First-principles data

We ran SevenNet-0 (machine-learned potential) on a neutral vacant lanthanum site (Va<sub>La</sub>) in Ni<sub>4</sub>La<sub>2</sub>MgGe<sub>3</sub> in P-4m2 (30-atom cell, chemical potentials of the pure elements) and found that its formation energy E<sub>f</sub> is 3.4 eV.
When a neutral vacant nitrogen site (Va<sub>N</sub>) (site 5 of 6) in NbTi<sub>4</sub>HfN<sub>6</sub> in P3m1 (supercell size: 48 atoms) is calculated with r²SCAN, the D(E) averaged from about 0.4 eV below to about 0.4 eV above E<sub>F</sub> is 0.406 states/eV per atom.
When the (001) facet of orthorhombic perovskite CrCaO<sub>3</sub> (d<sub>slab</sub> = 10.5 Å) is calculated with GGA-PBEsol (remark: not the ground state), the calculated bandgap is 0.0 eV.
When the (010) facet of yttrium orthoniobate in P2/c (d<sub>slab</sub> = 5.4 Å) is calculated with r²SCAN, the E<sub>vac</sub> − E<sub>VBM</sub> is 7.3 eV.
When AuNa<sub>2</sub>Rb<sub>3</sub>Sb<sub>2</sub> in R-3m is calculated with HISS, the calculated E<sub>g</sub>^dir is 2.072 eV and the direction-averaged hole mass m<sub>h</sub> (harmonic mean) is 0.525 m0.
When Pb<sub>2</sub>AuPt<sub>5</sub>La<sub>8</sub> in Fmm2 is calculated with PET-OMAD-S (machine-learned potential), the mean atomic volume is 27 Å3/atom.
When titanium incorporated on the calcium sublattice (Ti<sub>Ca</sub>) in SnGa<sub>6</sub>AgCa<sub>2</sub> in C222 (1/6 substitution) is calculated with HSE, the D(E) averaged from about 0.4 eV below to about 0.4 eV above E<sub>F</sub> is 0.265 states/eV per atom.
We ran GGA-PBEsol on Y6AsN2S2 in C2/m (remark: without LO-TO splitting) and found that its highest optical phonon frequency at Γ is 367 cm⁻¹.
When Sc<sub>4</sub>SeS<sub>3</sub>Te<sub>2</sub> in Cm is calculated with rVV10 (remark: doubtful: the gap is so narrow that the bands may be inverted), the direction-averaged hole mass m<sub>h</sub> (harmonic mean) is 0.454 m0.
When the (010) surface of BaSr4Ca8 in C2/m (8.5 Å film) is calculated with r²SCAN, the E<sub>vac</sub> − E<sub>F</sub> is 2.6 eV.
When a neutral Ge vacancy (next to 1 C) in Ge2Si2C in Cm (50-atom cell, from the pure elements) is calculated with AM05 (remark: doubtful: it includes the strain energy of another functional's geometry), the formation energy E<sub>f</sub> is 2.0 eV.
When thallium incorporated on the indium sublattice (Tl<sub>In</sub>) in AlInHg<sub>2</sub>Cl<sub>4</sub> in Cm (1/4 substitution) is calculated with r²SCAN, the calculated widest DOS gap near the Fermi level E<sub>F</sub> is 1.512 eV and the calculated HOMO-LUMO energy gap ΔE<sub>HL</sub> is 1.512 eV.
We ran HSEsol on a (001)-oriented film of europium(III) vanadate (approximately 11 Å thick) and found that its maximum atom-resolved spin moment is 5.963 μ_B.
When the (010) facet of Rb<sub>2</sub>HOCl in P2<sub>1</sub>/m (d<sub>slab</sub> = 8.8 Å) is calculated with sX-LDA, the calculated E<sub>g</sub>^dir is 4.446 eV.
When the (10-10) surface of KFeMo2O8 in P-3m1 (14.8 Å film) is calculated with HSE (remark: doubtful: two programs disagree under PBEsol), the calculated bandgap is 2.3 eV.
We ran r2SCANh on zircon-type hafnium(IV) silicate and found that its calculated widest DOS gap near the Fermi level E<sub>F</sub> is 7.004 eV and its calculated HOMO-LUMO energy gap ΔE<sub>HL</sub> is 7.004 eV. In the lab, HfSiO4 (amorphous) shows a band gap of 6.0 eV.
We ran HSE on the (110) facet of InAgY<sub>4</sub> in P4/mmm (d<sub>slab</sub> = 7.5 Å) and found that its calculated bandgap is 0.0 eV.
We ran LDA on AuInSn in F-43m and found that its lowest optical phonon frequency at Γ (imaginary shown as negative) is 120.3 cm⁻¹.
When a neutral Ir vacancy (next to 10 Ir and 2 Pt) in Ir7Pt in Fm-3m (32-atom cell) is calculated with MS-B86bl, the D(E) averaged from about 0.4 eV below to about 0.4 eV above E<sub>F</sub> is 1.048 states/eV per atom.
When AlIn<sub>5</sub>P<sub>6</sub> in Pmm2 is calculated with PBE0, the calculated widest DOS gap near the Fermi level E<sub>F</sub> is 2.397 eV and the calculated HOMO-LUMO energy gap ΔE<sub>HL</sub> is 2.397 eV.
We ran rVV10 on a neutral Se vacancy (site 2 of 6) in Hf4PtSe6Te4 in P3m1 (45-atom cell) and found that its D(E) averaged from about 0.4 eV below to about 0.4 eV above E<sub>F</sub> is 0.328 states/eV per atom.
When a (100)-oriented film of strontium trisulfide (thickness of about 13 Å, with substitution of the outermost S by Te) is calculated with sX-LDA, the calculated E<sub>g</sub>^dir is 1.716 eV.
When the (11-20) surface of Ti3TaIn2 in P-3m1 (9.3 Å film) is calculated with HSE, the calculated bandgap is 0.0 eV.
When HgPb<sub>2</sub>F<sub>6</sub> in Immm is calculated with HSE, the mean atomic volume is 16 Å3/atom.